Computed values

RPBE on r2SCAN+rVV10 geometries predicts that one Fe atom on free-standing monolayer 1H-WSe2 with a vacancy of one W and three of its Se neighbours (cut from the upper face) (remark: the same calculation in r2SCAN+rVV10 missed its lab check; the top is a crossing of two electronic states) has an energy of the transition state for crossing the sheet, with the free atom as zero of -4.46 eV and an energy difference between the penetration transition state and an adatom on the pristine sheet, positive if the transition state is higher of -3.63 eV.